Calculations on ordered HgGaS₁.₅Se₀.₅ (Cm) with rVV10 yield an energy of formation of -0.29 eV per atom.